DFT results

* Al2 Cu9 La1 in I4$_1$/amd: r²SCAN Bader volume averaged over La sites 20.7 Å^3, Bader volume averaged over Cu sites 14.8 Å^3, Bader volume averaged over Al sites 7.8 Å^3
* D019 MoCo3 in P63/mmc: r²SCAN Bader volume averaged over Mo sites 13.0 Å^3, Bader volume averaged over Co sites 11.0 Å^3
* Cu1 In1 Nb1 Rh1 in F-43m: r²SCAN Bader volume averaged over Nb sites 14.4 Å^3, Bader volume averaged over Rh sites 19.1 Å^3, Bader volume averaged over Cu sites 13.4 Å^3, Bader volume averaged over In sites 16.2 Å^3
* RbCmP$_4$O$_{12}$ in C2/c: r²SCAN Bader volume averaged over Rb sites 26.8 Å^3, Bader basin volume averaged over Cm sites 16.6 Å^3, Bader volume averaged over P sites 2.9 Å^3, Bader volume averaged over O sites 16.2 Å^3
* Sb2 Zn1 in P2$_1$/c: r²SCAN+rVV10 Bader volume averaged over Zn sites 19.2 Å^3, Bader volume averaged over Sb sites 36.1 Å^3
* Cu3 Sb4 Sr2 Zn1 in P-4m2: r²SCAN Bader volume averaged over Sr sites 19.8 Å^3, Bader volume averaged over Cu sites 16.9 Å^3, Bader volume averaged over Zn sites 17.1 Å^3, Bader volume averaged over Sb sites 30.8 Å^3
* Fe1 Mn1 V2 in Fm-3m: r²SCAN Bader volume averaged over V sites 11.4 Å^3, Bader volume averaged over Mn sites 14.9 Å^3, Bader volume averaged over Fe sites 15.2 Å^3
* Cr6 S8 Sr1 in R-3: r²SCAN Bader volume averaged over Sr sites 19.4 Å^3, Bader volume averaged over Cr sites 10.7 Å^3, Bader volume averaged over S sites 25.0 Å^3
* Ni2 Sc4 Zn5 in P2/m: r²SCAN Bader volume averaged over Sc sites 11.7 Å^3, Bader volume averaged over Ni sites 17.9 Å^3, Bader volume averaged over Zn sites 20.8 Å^3
* Cs7Mg6F19 in C2/m: r²SCAN Bader volume averaged over Cs sites 32.5 Å^3, Bader volume averaged over Mg sites 4.5 Å^3, Bader volume averaged over F sites 15.2 Å^3
* Na2Tl2MnO6 in C2/m: r²SCAN Bader volume averaged over Na sites 8.7 Å^3, Bader volume averaged over Tl sites 16.4 Å^3, Bader volume averaged over Mn sites 6.8 Å^3, Bader volume averaged over O sites 15.1 Å^3
* potassium dithiomolybdate in C2/c: r²SCAN+rVV10 Bader volume averaged over K sites 20.5 Å^3, Bader volume averaged over Mo sites 12.5 Å^3, Bader volume averaged over O sites 17.7 Å^3, Bader volume averaged over S sites 34.1 Å^3